| formula | symmetry | case | method | remark | result |
|---|---|---|---|---|---|
| VAu | P4/mmm | on the lattice of VPt | HSE12s | - | density of states within about 0.2 eV of the Fermi level 0.521 states/eV per atom; mean Fermi velocity 4.938 10⁵ m/s |
| Pt3Te5Se | R3 | - | rVV10 | doubtful | density of states within about 0.2 eV of the Fermi level 0.445 states/eV per atom |
| Mo2Cu | I4/mmm | - | WC | - | density of states within about 0.2 eV of the Fermi level 1.079 states/eV per atom; mean Fermi velocity 2.643 10⁵ m/s |
| Zn5Cu4 | I4/mmm | at 4 GPa | LDA | - | density of states within about 0.2 eV of the Fermi level 0.208 states/eV per atom |
| AgZr6Al | P4/mmm | on the lattice of MgZr6Al | BEEF-vdW | - | density of states within about 0.2 eV of the Fermi level 1.031 states/eV per atom |
| Ba2ScHfO6 | Fm-3m | - | HSE06 | - | density of states within about 0.2 eV of the Fermi level 0.515 states/eV per atom |
| Rh3Al | Pm-3m | on the lattice of Rh3Ga | r2SCAN | - | density of states within about 0.2 eV of the Fermi level 0.867 states/eV per atom; mean Fermi velocity 3.482 10⁵ m/s; Drude plasma energy (mean over directions) 5.383 eV; resistivity times mean free path, ρλ (mean over directions) 8.077 10⁻¹⁶ Ω m² |
| GaSe | Fm-3m | - | LDA | - | density of states within about 0.2 eV of the Fermi level 0.381 states/eV per atom; mean Fermi velocity 10.65 10⁵ m/s; energy relative to the R-3m structure 126.5 meV/atom |